Crystal, System, Method, Remark, Result
methylated a-SiO2 (SiOCH model) with 2.8 Si-CH3 and 1.4 OH per nm², "reaction C3H9Si* + H2 → C3H10Si + H* at a full inhibitor layer of hexamethyldisilazane (bound by SiMe3(NHSiMe3) + H* → SiC3H9* + SiC3H11N; 0.7 per nm²), in-plane cell area 1.45 nm²", ωB97M-V//r2SCAN+rVV10, r2SCAN+rVV10 missed its lab check on layers' densities and losses; one patch of a glass that a learned potential made; the slab may have a lower form, activation barrier from the adsorbed state 2.76 eV; transition-state energy referenced to the reactants at infinite separation 2.67 eV; reaction energy from the separated reactants to the adsorbed products 0.88 eV; reaction energy from the separated reactants to the separated products 1.38 eV; desorption energy E_des of the gas-phase product 0.50 eV
C5H7O2⁻ in water, "singlet; ligand, in any protonation state: acetylacetonate", B3LYP-D4/C-PCM with no outer waters, -, harmonic frequency of the highest-energy normal mode 3164 cm-1